{"compound": "hexagonal Mn3Sn", "space_group": "P63/mmc", "system": "at 6 GPa", "method": "HSE12s", "calculated band gap [eV]": 0.0}
{"compound": "tetragonal Na2CdSiSe4", "space_group": "I-42m", "method": "DD-r2SCANH", "calculated band gap [eV]": 2.7}
{"compound": "Ti4CoZn3", "space_group": "P4/mmm", "method": "HSE12", "calculated band gap [eV]": 0.0}
{"compound": "orthorhombic BiNS2F6", "space_group": "Cmmm", "method": "HSE06+D3", "calculated band gap [eV]": 3.1}